Computed values

| crystal | space group | system | theory | remark | result |
|---|---|---|---|---|---|
| Si | Fd-3m | Zn interstitial at the perfect 60° dislocation, Burgers vector 1/2⟨110⟩, line along ⟨110⟩, glide plane (111), core structure: glide set, with a 5/7 ring and its core atoms paired along the line, one defect per 15.4 Å of line | r2SCAN | this method missed its lab check | binding energy to the dislocation (positive if they attract, Fermi level 0.21 eV above the valence band) 1.31 eV; binding energy to the dislocation (positive if they attract, Fermi level 0.34 eV above the valence band) 1.44 eV |
| IrF6 adsorbed on Si-terminated IrSi(011) (axes b < a < c) with 5.1 F per nm² adsorbed beforehand | - | 1.57 nm² cell | rev-vdW-DF2 | this method missed its lab check on clean surfaces; an adsorbed state may be short-lived | adsorption energy (negative if bound) -1.30 eV |
| SiO2 on Si0.75Ge0.25(001) strained to Si | - | Si dangling bond (backed by two Si and one Ge, a model of the Pb1 centre) near the interface, 1.0 Å into the Si0.75Ge0.25 from interface 1, total charge 0, reaction: Si-H + NH3 → Si-NH2 + H2 | HISS | one path at one site in one model; the bonds that change differ from those named; an end point may not be fully relaxed; not checked against measurements | energy of the transition state relative to the neutral passivated site alone and NH3 in the gas 2.00 eV; energy of the final state relative to the neutral passivated site alone and NH3 in the gas 0.17 eV |
| reaction of SiHCl2I with HI to form SiCl2I2 and H2 in the gas phase | - | - | transition-state theory with Eckart tunneling on ωB97M-V//ωB97X-D3(BJ) | this method missed its lab check on rates | log10 of the reaction probability per collision (100 °C, high-pressure limit) -29.8; log10 of the reaction probability per collision (200 °C, high-pressure limit) -24.4; log10 of the reaction probability per collision (300 °C, high-pressure limit) -20.8; log10 of the reaction probability per collision (400 °C, high-pressure limit) -18.3 |